First-principles data

Task: estimate the AM05 result for the (0001) V2Mo2Al3 surface [R-3m] (6.1 Å thick layer) (remark: doubtful: it includes the strain energy of another functional's geometry).
Answer: specific surface energy 2.38 J m⁻²

Task: estimate the DFT-LDA result for the (110) magnesium dicarbide surface [P42/mnm] (11.1 Å thick layer) (remark: doubtful: it includes the strain energy of another functional's geometry).
Answer: specific surface energy 0.93 J m⁻²

Q: What does HSE06 hybrid DFT give for the (110) Mg3La4Sc surface [P4/mmm] (5.5 Å thick layer) (remark: doubtful: it includes the strain energy of another functional's geometry)?
A: The specific surface energy is 0.84 J m⁻².

Q: What does vdW-DF3-opt1 give for the (101) indium monobismuthide surface [P4/nmm] (13.8 Å thick layer) (remark: doubtful: it includes the strain energy of another functional's geometry)?
A: The specific surface energy is 0.46 J m⁻².

Task: estimate the DFT (PBEsol) result for the (10-10) surface of In3Se [R-3m] (6.8 Å film).
Answer: specific surface energy 0.36 J m⁻²

Q: What does PET-MAD-S 1.6 (machine-learned potential) give for the (100) surface of La3RhSe2 [I4/mmm] (8.5 Å film)?
A: The specific surface energy is 0.99 J m⁻².

Q: What does r2SCAN+D4 give for the (100) LuB2C surface [Pbam] (13.3 Å thick layer)?
A: The specific surface energy is 2.97 J m⁻².

Task: estimate the rMS-RPBEl result for the (11-20) ScHfN surface [P3m1] (8.0 Å thick layer) (remark: doubtful: it includes the strain energy of another functional's geometry).
Answer: specific surface energy 1.79 J m⁻²